Calculated properties

Calculations on C12H23PSe (P-1) with r2SCAN + SOC yield a r2SCAN band gap with spin-orbit coupling of 4.22 eV.